{"formula": "gaseous SnMe3(NHtBu)", "case": "name: (tert-butylamido)trimethyltin", "xc": "r2SCAN-D4//ωB97X-D3(BJ)", "remark": "not checked against measurements; the ion is at best metastable", "adiabatic electron affinity [eV]": -0.31, "anion vertical detachment energy [eV]": 0.91}